First-principles data

Sc<sub>3</sub>GeN(100) slab [P4/mbm], 6.1 Å film; r²SCAN+SOC; density of states within about 0.2 eV of the Fermi energy 1.041 states/eV per atom